Within optB88-vdW//r2SCAN+rVV10, the reaction O-[C3H9Si]* + MoCl5 → O-MoCl4* + [C3H9Si]Cl at a full inhibitor layer of (dimethylamino)trimethylsilane (bound by SiMe3(NMe2) + H* → SiC3H9* + C2H7N; 2.8 per nm²) on Cu2O(100) slab with 5.6 bridge-bonded OH per nm² (native Cu oxide model) (slab cell with a surface area of 1.43 nm²) (remark: not checked against measurements) is found to have an energy of the separated products relative to the separated reactants of -1.15 eV.
Within DFT-r2SCAN, interstitial O at the Σ5 (310)[001] symmetric tilt grain boundary in fluorite CoSi2 (1.12 solute atoms per nm²) (remark: a lower structure may exist) is found to have a shortest O–Si interatomic distance of 1.71 angstrom, a Q_Bader of solute O of -1.79 e and a Δδn (normal expansion, relative to clean GB) of 0.03 angstrom.
the reaction CHOH* → CH* + OH* on Si-terminated hexagonal MoSi2(10-11) was studied in harmonic transition-state theory on RPBE//rev-vdW-DF2, where its log10(kf/s⁻¹) at 200 °C equals 6.9, its log10(kf/s⁻¹) at 300 °C equals 7.9, its log10(kf/s⁻¹) at 400 °C equals 8.6 and its log10 of the reverse rate constant in s⁻¹ at 300 °C, per site at unit coverages equals -2.6.
Within RPBE at r2SCAN's lattice, a pair made of aluminum on the hafnium site and silicon on the hafnium site in hafnium dioxide (space group Pca2_1, #29) (charge state -3, C1 symmetry) is found to have an average distance between the defect Si atom and 3 neighboring O atoms of 1.737 angstrom and a shortest Al–O bond length at the defect of 1.825 angstrom.
Within LAK on r2SCAN geometries, an O atom (bonded to 2 In, 1 Ga and 1 Zn; 4.00 Å from the defect) at an O vacancy holding one H (charge +1; as H on metal; the missing O was bonded to 2 In and 1 Ga; nearest metals In at 2.0 Å, In at 2.1 Å, Ga at 3.0 Å, In at 3.3 Å and Zn at 3.3 Å) in amorphous In-Ga-Zn oxide (In:Ga:Zn = 1:2:1) (remark: such values missed their lab check; a learned potential made the glass) is found to have a ¹⁷O quadrupolar coupling constant C_Q of -3.04 MHz.
Within CCSD(T)//ωB97X-D3(BJ), the Ni(OH)⁺ + F + 2e⁻ channel in electron ionization of gaseous NiF(OH) (remark: not checked against measurements) is found to have a reaction threshold energy from thermochemistry at 0 K of 13.61 eV.
A Ga atom (bonded to 5 O; 3.41 Å from the defect) at an O vacancy holding one H (charge -1; as H on metal; the missing O was bonded to 2 In and 2 Ga; nearest metals Ga at 1.8 Å, Ga at 2.2 Å, In at 2.3 Å, In at 2.3 Å and Ga at 3.4 Å) in a-In–Ga–Zn–O with cation ratio In:Ga:Zn = 4:1:1 was studied in DFT-r2SCAN (remark: such values missed their lab check; a learned potential made the glass; the structure isn't a minimum in HSE06; it may ionize in a larger cell; metals trap two of the electrons, and in HSE06 such forms are almost never as stable as charge +1), where its ⁷¹Ga quadrupole coupling C_Q (eQV_zz/h) equals 14.5 MHz and its quadrupolar asymmetry parameter ηQ equals 0.46.
Within DFT-PBEsol, Cu substituting for Al at the metastable form of the coincidence interface of Al-terminated θ-CuAl2(001) with Ta-terminated WC-type TaN(0001) (one antisite atom per 1.08 nm², 3:15 coincidence of surface cells, 15° rotation, TaN strained by 0.1% and -3.7%) (remark: the same calculation in r2SCAN missed its lab check; an idealized interface, with no sites tried inside the TaN; the clean interface may be only metastable; the conductor would break within itself first; the fracture surfaces are metastable) is found to have a Rice–Wang ΔW_sep per antisite atom (TaN fracture surface, < 0 embrittling) of -0.88 eV.
A Ga atom (bonded to 5 O at 1.87 to 1.97 Å) in low-density amorphous InGaZnO4 (5.24 g/cm³) (defect-free quenched configuration #1) was studied in r2SCAN with semicore states (remark: such values missed their lab check; a learned potential made the glass), where its ⁷¹Ga quadrupole coupling C_Q (eQV_zz/h) equals 10.9 MHz.
Rh(acac)3 adsorbed on O-precovered Rh(111) (5.1 O/nm²) (1.57 nm² cell, acac: acetylacetonate) was studied in r2SCAN+rVV10//rev-vdW-DF2 (remark: the same calculation in rev-vdW-DF2 missed its lab check on clean surfaces; the slab's lower magnetic state isn't used), where its adsorption energy (negative values indicate binding) equals -2.57 eV and its change in adsorption energy relative to the clean surface (positive = weaker binding) equals 0.70 eV.
Within DFT-HSE06, a pair made of fluorine at an interstitial site and oxygen at an interstitial site in 4H-silicon carbide (4H polytype, charge 0, spin 1/2, about Cs symmetry, nucleus: C with 4 Si at 1.89 to 1.91 Å, 2.79 Å from the atom with the most spin) (remark: this charge is never the stable one) is found to have an A_iso(¹³C) of 62.9 MHz, a b(¹³C) (where A∥ = a + 2b) of 8.47 MHz, a site spin magnetisation (Voronoi-cell integration) of 0.088 electrons, a Ns↑ − Ns↓ in the atom's PAW sphere of 0.010 electrons and a p contribution to the site's PAW-sphere spin magnetisation of 0.046 electrons.
ZnMe2 adsorbed on hydroxylated β-Ga2O3(010), with 5.8 terminal OH and 5.8 bridging OH per nm² (coverage 0.73 per nm², intact) was studied in rev-vdW-DF2//r2SCAN+rVV10 (remark: not checked against measurements; at best metastable, as a reacted form is lower in r2SCAN+rVV10), where its E_ads (negative for stable adsorption) equals -0.54 eV.
Within DFT-HSE06, tellurium at a substitutional site in carbon (space group Fd-3m, #227) (charge state +2) (remark: from a small supercell, whose images affect the defect strongly) is found to have a direction-independent on-site spring constant k of tellurium of 61.3 eV/Å².
a freestanding Hf0.5Zr0.5O2 membrane with (011) faces and 8 cation layers, derived from the monoclinic P21/c polymorph (alternating Hf/Zr planes, under -1.5% in-plane biaxial strain, no adsorbates) was studied in r2SCAN+rVV10 (remark: not checked against measurements), where its longitudinal in-plane stress along the cell's 5.03 Å side in an equally strained bulk crystal (tension taken as positive) equals -4.73 GPa, its tension-positive in-plane stress of the strain-matched bulk at right angles to the 5.03 Å cell edge equals -5.37 GPa, its absolute in-plane shear stress of the equally strained bulk along the 5.03 Å lattice vector equals 0.78 GPa, its surface stress along the 5.03 Å cell edge (tensile positive) equals 0.19 N/m, its surface stress ⊥ 5.03 Å cell edge (+ tensile, − compressive) equals 5.45 N/m and its unsigned shear surface stress along the cell's 5.03 Å side equals 0.95 N/m.
the gas-phase reaction e + MoO2(OH) → MoO(OH) + O⁺ + 2e was studied in ωB97M-V//ωB97X-D3(BJ) (remark: not checked against measurements), where its reaction threshold energy from thermochemistry at 0 K equals 19.94 eV.
Within r2SCAN+rVV10//rev-vdW-DF2, the reaction Mo(N(CH3)2)3(NH)* → Mo(HN(CH3)2)(N(CH3)2)2N* on Mo/N-terminated β-Mo2N(001) (remark: this method puts whole depositions too far uphill) is found to have a ΔrE for separately adsorbed species of 0.02 eV.